Formula, Space group, Case, Method, Remark, Result
cubic MnFe2Al, F-43m, "neutral Al vacancy defect, 32-atom cell", r2SCAN, doubtful: the cell may not be fully relaxed, net spin magnetic moment per cell 17.73 μ_B; maximum atom-resolved spin moment 3.368 μ_B
orthorhombic Ni4Cu3Al, Pmm2, "Hg substituting for Al, 1 in 4", r2SCAN, -, substitution energy E_sub 2.41 eV
monoclinic TiV3B4, Cm, -, r2SCAN, -, formation energy from the elements -0.90 eV per atom
Zr4AuGe, P4/mcc, -, BEEF-vdW, -, mean density of states in a window of roughly ±0.4 eV centred on EF 0.986 states/eV per atom
Hf2Au3Cu, P4mm, -, r2SCAN, -, formation energy from the elements -0.48 eV per atom
tetragonal Ca2AgIn5, I4/mmm, -, HSE06, -, mean density of states in a window of roughly ±0.4 eV centred on EF 0.401 states/eV per atom
tetragonal NaAgGa2Te4, I-4, -, r²SCAN0, doubtful: the cell and its end members may not have kept one structure, enthalpy of mixing ΔH_mix from the I-42d end members AgGaTe2 and NaGaTe2 21.78 meV atom⁻¹
tetragonal PtNi8(110) surface, I4/mmm, 10.6 Å film, r2SCAN, -, computed electronic band gap 0.00 eV
orthorhombic Ba3Au, Cmcm, "neutral Ba vacancy defect (14-fold site), 24-atom cell, Au-rich", MS-B86bl, doubtful: it includes the strain energy of another functional's geometry, formation energy E_f 0.71 eV
trigonal La3Te2S(10-10) surface, P-3m1, 11.2 Å film, HSE12s, -, mean density of states in a window of roughly ±0.2 eV centred on EF 0.700 states/eV per atom
AuAg6Zn2, -, "(110) surface slab, about 11 Å thick (on the ordered crystal's own axes), with In for the outermost Ag", r2SCAN, "doubtful: the cells may differ in a second way, such as a distortion that only some of them made, so their differences needn't come from the stated change", workfunction 4.28 eV
orthorhombic AgCrTiS4, I2_12_12_1, -, HSE06, -, computed largest energy gap near the Fermi level 0.593 eV; computed electronic gap between occupied and empty levels 0.593 eV; maximum atom-resolved spin moment 2.917 μ_B
orthorhombic Pd5CuGa6(010) surface, Cmmm, 6.5 Å film, PBEsol, doubtful, mean density of states in a window of roughly ±0.2 eV centred on EF 0.427 states/eV per atom
hexagonal BaZnSn(11-20) surface, P6_3/mmc, 9.3 Å film, r2SCAN, -, average nearest-neighbor distance 2.883 angstrom; film thickness t from the outermost nuclear positions 7.139 angstrom; closest atom–atom distance 2.559 angstrom
triclinic Pt5Se9Te, P1, -, r2SCAN, -, mean density of states in a window of roughly ±0.4 eV centred on EF 0.245 states/eV per atom
orthorhombic Rb2Au2SeTe(010) surface, Amm2, 3.5 Å film, r2SCAN, "doubtful: the cells may differ in a second way, such as a distortion that only some of them made, so their differences needn't come from the stated change", surface energy per unit area 0.19 J/m^2
Ga3N2P, C2, "(100) surface, 5.1 Å film", HSE06, -, surface energy per unit area 1.06 J/m^2
hexagonal CrSi2, -, "Co substituting for Si, 1 in 18", rev-vdW-DF2, doubtful: it includes the strain energy of another functional's geometry, substitution energy E_sub 0.89 eV
tetragonal Ti4TaN4(100) surface, I4/m, 13.3 Å film, HSE06, -, computed electronic band gap 0.00 eV
Ti3Al, P63/mmc, "Nb substituting for Al, 1 in 6", rSCAN, doubtful: it includes the strain energy of another functional's geometry, substitution energy E_sub 1.93 eV
monoclinic In7NiSe8, Cm, far pair, PBEsol+DMFT, -, maximum dynamically screened moment of a d shell in the paramagnetic state 0.654 μ_B; largest equal-time local magnetic moment of any d shell 1.058 μ_B
Li4OsH6, R-3c, "neutral Os vacancy, 44-atom cell", HSE06, -, computed largest energy gap near the Fermi level 2.378 eV; net spin magnetic moment per cell 2 μ_B; maximum atom-resolved spin moment 0.900 μ_B
Ag3Cu7, R-3m, -, PET-OMAD-S (machine-learned potential), -, arithmetic mean of the Voigt and Reuss shear moduli 44.86 GPa; Hill-averaged Young's modulus 121.5 GPa; elastic stiffness coefficient c11 220.9 GPa; elastic stiffness coefficient c12 114.3 GPa; elastic stiffness coefficient c13 89.55 GPa; elastic stiffness coefficient c33 224.8 GPa
trigonal RuRhCoAl3, P3m1, -, PBEsol, -, elastic stiffness coefficient c33 388.5 GPa; elastic stiffness coefficient c44 119.7 GPa; Poisson's ratio from the Hill-averaged bulk and shear moduli 0.251; vL (polycrystal) 7.031 km s⁻¹; transverse acoustic velocity vT in polycrystalline form 4.054 km s⁻¹; Debye temperature (elastic) 576.7 K
orthorhombic CsTl4I5(010) surface, Immm, 10.6 Å film, PBEsol, -, computed lowest direct bandgap 2.441 eV
rhombohedral Cr2GaN(11-20) surface, R3m, 8.5 Å film, PBEsol+DMFT, -, maximum dynamically screened moment of a d shell in the paramagnetic state 2.325 μ_B; largest equal-time local magnetic moment of any d shell 2.908 μ_B
MgTi4N5, Immm, -, HSE06, doubtful: it includes the strain energy of another functional's geometry, formation energy from the elements -1.69 eV per atom
orthorhombic MgHg4STe4(100) surface, Imm2, 9.1 Å film, mBEEF, -, electron affinity (EA) 4.82 eV
rhombohedral Sr3RuO6, R-3, -, r2SCAN, -, mean density of states in a window of roughly ±0.4 eV centred on EF 0.364 states/eV per atom; spin polarization P close to the Fermi level 98.45 %; maximum atom-resolved spin moment 1.309 μ_B
tetragonal Sr2Ir2GaSi, P4mm, -, mBEEF, -, mean density of states in a window of roughly ±0.4 eV centred on EF 0.451 states/eV per atom
monoclinic Ba2Sr6Ca, C2/m, -, HSEsol, -, computed electronic band gap 0.00 eV
trigonal MgCO3, P321, "neutral native C interstitial, 45-atom cell", r2SCAN, -, largest atomic shift in the host crystal 1.001 angstrom